Calculated properties

(10-11) dilithium hexafluorozirconate surface in P-31m, #162, 12.6 Å thin film; HISS (remark: doubtful: it includes the strain energy of another functional's geometry); specific surface energy: 0.37 J/m²
Ca3Cu8Ga3 in P-1; LDA; mean density of states in a window of roughly ±0.4 eV centred on EF: 0.418 states/eV per atom
Cs2F6H3Tl in C2/m, #12; PBEsol; mixing energy relative to CsHF2 and TlHF2 in the R-3m structure: -0.496 meV per atom; max. Γ phonon freq. (computed cell): 1622 cm⁻¹
MgNi2 in Fd-3m, Co substituting for Ni, 1 in 16; AM05 (remark: doubtful); total spin moment per cell: 2.11 Bohr magnetons
Pb3Sn3SSe5 in P3m1, Bi substituting for Sn (site 2 of 3), 1 in 12; r2SCAN (remark: doubtful); energy of substitution: 0.51 eV
(001) IrNb8 surface in Fmmm, #69, 13.7 Å thin film; PBEsol; mean density of states in a window of roughly ±0.2 eV centred on EF: 0.922 states/eV per atom
AuGaSe2 in P4_2/m, #84, iodine substituting for selenium, site fraction 1/16; r2SCAN; total spin moment per cell: 1 Bohr magnetons; largest local magnetic moment (spin contribution): 0.142 Bohr magnetons
(101) BNb4Si surface in P4/mcc, #124, 3.8 Å thin film; HSE06 (remark: doubtful: it includes the strain energy of another functional's geometry); specific surface energy: 2.73 J/m²
AlGe3Ni2 in C222_1, #20; LDA; mean density of states in a window of roughly ±0.4 eV centred on EF: 0.277 states/eV per atom
(11-20) BeMgTe3Zn surface in P3m1, #156, 4.2 Å thin film; PBEsol; specific surface energy: 0.27 J/m²
(11-20) CHfNTa surface in P3m1, #156, 9.3 Å thin film; EV93; work function: 3.48 eV
σ-Ni2P2O7 in P21/c, neutral Ni vacancy, 44-atom cell, from the pure elements; r2SCAN+rVV10 (remark: not the ground state; doubtful: it includes the strain energy of another functional's geometry); ΔEf: 4.91 eV
(001) Nb2O6Ta surface in P4_2/mnm, #136, 17.5 Å thin film; SG4; work function: 3.16 eV
Mg3PdIn in C2/m, (001) surface, 8.7 Å film; r2SCAN; specific surface energy: 0.76 J/m²
PtNi2 in C2/m, (010) surface, 7.3 Å film; r2SCAN; work function: 5.10 eV
FrLiMgTe2 in I-4m2; PET-MAD-S 1.6 (machine-learned potential); lowest q = 0 optical phonon frequency ν_opt (minus sign if imaginary): 38.05 cm⁻¹